Calculated properties

Crystal & Space group & Functional & Remark & Result \\
\hline
ordered Rb0.5K0.5Cl3 & P2/m & r²SCAN+rVV10 & - & field gradient Vzz (Rb) 2.02 ×10²¹ V/m²; field gradient's asymmetry (Rb) 0.02; quadrupole coupling size (Rb) 6.51 MHz; highest NQR line (Rb) 3.26 MHz; field gradient Vzz (K) 0.91 ×10²¹ V/m²; field gradient's asymmetry (K) 0.06 \\
TaMo2Te4Se2 & R3m & r²SCAN+rVV10 & - & nearest neighbours (Ta–Se) 2.61 Å; nearest neighbours (Mo–Te) 2.71 Å \\
AcAl2CrO6 & C2/c & r²SCAN+U shifted to the HSE06 gap & - & refractive index at long wavelengths 1.85; electronic permittivity 3.41; refractive index at 589 nm 1.87; birefringence at long wavelengths 0.034; birefringence at 589 nm 0.035; Abbe number 48 \\
Tl2CdMnBr6 & R-3 & r²SCAN+U+rVV10 & - & distance to the next valence band of its spin 0.22 eV \\
C6H4CrErNO6 & P212121 & r²SCAN+rVV10 & 4f levels left out & theoretical band gap 2.75 eV \\
Y3Ga8Al3 & Immm & DFT (r2SCAN) & - & volume 18.7 Å³/atom \\
Bi2Te3 & Fmm2 & r²SCAN+rVV10 & - & nearest neighbours (Bi–Te) 3.05 Å \\
AgCu2PuCl8 & P-1 & r²SCAN+U+rVV10 & - & net moment 0.08 μB/atom \\